First-principles data

Compound, Space group, Method, Remark, Result
KBe2VF8, R-3, r²SCAN+U, -, DOS effective mass md* of the conduction band 33 m_0; electron effective density of states (Nc) at 300 K 4.7e+21 cm^-3; gap to the next-higher conduction band in the same spin channel 2.26 eV; separation between Ec↑ and Ec↓ 1.28 eV; DOS effective mass m*_DOS (holes) 24 m_0; valence-band effective DOS at 300 K 3e+21 cm^-3
Ni5O8, R-3m, r²SCAN+U, -, in-plane (ab) electron effective mass 1.1 m_0; c-axis electron effective mass 1.4 m_0
YAgGa, P-62m, r²SCAN, -, resistivity–mean free path product along the worst axis 23.8 ×10⁻¹⁶ Ω m²
La3Ir2Pt2Si4, Immm, r²SCAN, -, DOS at the Fermi level (SOC included) 0.59 per eV per atom; E_coh (SOC) 6.03 eV atom⁻¹
BaRhS2, Cmcm, r²SCAN+rVV10, -, resistivity–mean free path product along the worst axis 119 ×10⁻¹⁶ Ω m²; degree of spin polarization of the current -4 %
CaMg2Au4, I4/mmm, r²SCAN, -, formation energy per atom -0.7 eV atom⁻¹
Ni6RuCu, P4/mmm, r²SCAN, "metallic, and in good metals electrons carry most of the heat", K/μ 2.31; vl 5.89 km/s; transverse wave speed cT 3.09 km/s; average sound velocity 3.45 km/s; Debye temperature (ΘD) 460 K; minimum lattice thermal conductivity κ_min 1.3 W m⁻¹ K⁻¹
MgZrIrPt, I-4m2, r²SCAN, -, width of the photon-energy range with hyperbolic dispersion 0.00 eV; mean interband ε″ (800–2500 nm) 32
YPt, Cmcm, r²SCAN, -, Y 4d orbital occupancy per atom 2.0; DOS-weighted average of E − EF over occupied Y 4d states -2.74 eV; Pt 5d orbital occupancy per atom 9.0; DOS-weighted average of E − EF over occupied Pt 5d states -3.41 eV
Ta2Ru5ZnB2, P4/mbm, r²SCAN, -, ħω_p 3.53 eV; square root of the mean-square Fermi velocity 3.74 ×10⁵ m/s; ρλ 15.8 ×10⁻¹⁶ Ω m²; min. plasma freq. 2.27 eV; maximum Drude plasma frequency 5.21 eV; resistivity–mean free path product along the best axis 7.63 ×10⁻¹⁶ Ω m²
WMo2Te2Se2S2, P3m1, r²SCAN+rVV10, -, orbital-resolved DOS at EF for W 5d (eV⁻¹ per W atom) 0.073; orbital-resolved DOS at EF for Mo 4d (eV⁻¹ per Mo atom) 0.014; orbital-resolved DOS at EF for Te 5s (eV⁻¹ per Te atom) 0.00; orbital-resolved DOS at EF for Te 5p (eV⁻¹ per Te atom) 0.097; orbital-resolved DOS at EF for Se 4p (eV⁻¹ per Se atom) 0.00; orbital-resolved DOS at EF for S 3p (eV⁻¹ per S atom) 0.002
Ta2Ni3Pt4, C2/m, r²SCAN, -, Re(ε) at 633 nm 9.9; dielectric loss factor ε″ at 633 nm wavelength 27